Calculated properties

Task: estimate the DFT-HSE06 result for orthorhombic ZnAu₂CaSr in Imm2, no. 44 (remark: without LO-TO splitting).
Answer: highest phonon wavenumber at q = 0 (without LO–TO splitting) 157 cm⁻¹

Q: What does DFT-PBEsol give for monoclinic Pb₃Sn₃S₂Se₄ in C2, no. 5 (ε_biax = -0.5% in the (010) plane) (remark: without LO-TO splitting)?
A: The highest phonon wavenumber at q = 0 (without LO–TO splitting) is 205 cm⁻¹.

Q: What does DFT-r2SCAN give for rhombohedral Sn₂SeS₃ in R3̄m, no. 166 (ε_biax = -1.2% in the (0001) plane) (remark: without LO-TO splitting)?
A: The highest phonon wavenumber at q = 0 (without LO–TO splitting) is 315 cm⁻¹.

Task: estimate the DFT-PBEsol result for tetragonal Cu₃Au₄ in I4/mmm, no. 139 (remark: without LO-TO splitting).
Answer: highest phonon wavenumber at q = 0 (without LO–TO splitting) 218 cm⁻¹

Q: What does r2SCAN+rVV10 give for monoclinic Fe₂PbI₆ in C2/m, no. 12 (remark: without LO-TO splitting)?
A: The highest phonon wavenumber at q = 0 (without LO–TO splitting) is 166 cm⁻¹.

Task: estimate the SOGGA11 result for tetragonal AlIr₂TaCa in I4̄m2, no. 119 (remark: without LO-TO splitting).
Answer: highest phonon wavenumber at q = 0 (without LO–TO splitting) 315 cm⁻¹

Task: estimate the DFT-r2SCAN result for c-titanium disulfide (remark: without LO-TO splitting).
Answer: highest phonon wavenumber at q = 0 (without LO–TO splitting) 382 cm⁻¹

Task: estimate the PET-OMat-S (machine-learned potential) result for tetragonal Ti₅Rh₄Ag in P4/mmm, no. 123 (remark: without LO-TO splitting).
Answer: highest phonon wavenumber at q = 0 (without LO–TO splitting) 279 cm⁻¹

Task: estimate the DFT-HSE06 result for hexagonal GaTiB in P6̄m2, no. 187 (ε_biax = +1% in the (0001) plane) (remark: without LO-TO splitting).
Answer: highest phonon wavenumber at q = 0 (without LO–TO splitting) 615 cm⁻¹

Q: What does DFT (LDA) give for ZnSnSeO6 in P312 (on the lattice of CdSnSeO6) (remark: without LO-TO splitting)?
A: The highest phonon wavenumber at q = 0 (without LO–TO splitting) is 617 cm⁻¹.

Q: What does DFT-HSE06 give for tetragonal ZnTi₂Ge in P4/mmm, no. 123 (remark: without LO-TO splitting)?
A: The highest phonon wavenumber at q = 0 (without LO–TO splitting) is 335 cm⁻¹.

Q: What does DFT-r2SCAN give for tetragonal CuAuSrSi₂ in I4̄m2, no. 119 (under uniaxial strain of -0.8% in the [001] direction) (remark: without LO-TO splitting)?
A: The highest phonon wavenumber at q = 0 (without LO–TO splitting) is 373 cm⁻¹.

Task: estimate the DFT-HSE06 result for hexagonal Ag₃Zr in P6₃/mmc, no. 194 (remark: without LO-TO splitting).
Answer: highest phonon wavenumber at q = 0 (without LO–TO splitting) 172 cm⁻¹

Task: estimate the DFT-PBEsol result for rhombohedral tricalcium silicate in R3m, no. 160 (-3.6% (101̄0) biaxial strain, out-of-plane dimension fixed) (remark: without LO-TO splitting).
Answer: highest phonon wavenumber at q = 0 (without LO–TO splitting) 1008 cm⁻¹

Task: estimate the EAM (force field) result for orthorhombic AlCuMg in Imma, no. 74 (remark: without LO-TO splitting).
Answer: highest phonon wavenumber at q = 0 (without LO–TO splitting) 361 cm⁻¹

Task: estimate the DFT-r2SCAN result for orthorhombic RuTi₂Si₂ in Immm, no. 71 (+1.6% (001) biaxial strain, out-of-plane dimension fixed) (remark: without LO-TO splitting).
Answer: highest phonon wavenumber at q = 0 (without LO–TO splitting) 466 cm⁻¹

Task: estimate the DFT-PBEsol result for K3F2Br in Immm (+4.5% uniaxial strain along [100]) (remark: without LO-TO splitting).
Answer: highest phonon wavenumber at q = 0 (without LO–TO splitting) 223 cm⁻¹

Task: estimate the DFT-r2SCAN result for Sn3Pb3Si2 in P3m1 (remark: without LO-TO splitting).
Answer: highest phonon wavenumber at q = 0 (without LO–TO splitting) 408 cm⁻¹

Q: What does PET-OMat-S (machine-learned potential) give for rhombohedral NiScF₆ in R3̄, no. 148 (pressurized to 1.5 GPa) (remark: without LO-TO splitting)?
A: The highest phonon wavenumber at q = 0 (without LO–TO splitting) is 619 cm⁻¹.

Q: What does DFT-PBEsol give for rhombohedral BiTaLi₂O₆ in R3, no. 146 (+1.5% (0001) biaxial strain, out-of-plane dimension fixed) (remark: without LO-TO splitting)?
A: The highest phonon wavenumber at q = 0 (without LO–TO splitting) is 754 cm⁻¹.

Task: estimate the DFT-PBEsol result for La2Ni2SiP in P-6m2 (remark: without LO-TO splitting).
Answer: highest phonon wavenumber at q = 0 (without LO–TO splitting) 342 cm⁻¹

Q: What does DFT-r2SCAN give for BaSeBr in Immm (on the lattice of BaSeI) (remark: without LO-TO splitting)?
A: The highest phonon wavenumber at q = 0 (without LO–TO splitting) is 279 cm⁻¹.

Q: What does PET-OMAD-S (machine-learned potential) give for trigonal Al₄In₂P₃As₃ in P3m1, no. 156 (+2% (0001) biaxial strain, out-of-plane dimension fixed) (remark: without LO-TO splitting)?
A: The highest phonon wavenumber at q = 0 (without LO–TO splitting) is 432 cm⁻¹.

Task: estimate the DFT-PBEsol result for tetragonal ZnIr₂Ge in P4/mmm, no. 123 (remark: without LO-TO splitting).
Answer: highest phonon wavenumber at q = 0 (without LO–TO splitting) 252 cm⁻¹